DFT results

HSE run on monoclinic ZnLiNaO2 (space group C2/m, no. 12), (100) surface plane, 15.8 Å thick layer finished: calculated smallest direct gap = 3.393 eV